| crystal | system | theory | remark | trap energy E_T − E_V for the +1/0 transition, with respect to the a-Si₃N₄ valence band [eV] | (+1/0) charge transition level below the CBM of amorphous Si₃N₄ [eV] | trap energy E_T − E_V for the +1/0 transition, with respect to the a-SiO₂ valence band [eV] | (+1/0) charge transition level below the CBM of amorphous SiO₂ [eV] |
|---|---|---|---|---|---|---|---|
| interstitial-type O defect near the boundary of a SiO₂ layer on Si₃N₄ | z = 0.5 Å into a-SiO₂ (z = 0 at interface 2), nearest bonded atoms 2 Si at q = +2 and 2 Si at q = -2 | DFT-HSE06 | one site in one model; includes a wider rearrangement of the stack; this method missed its lab check | 1.20 | 3.25 | 3.53 | 3.94 |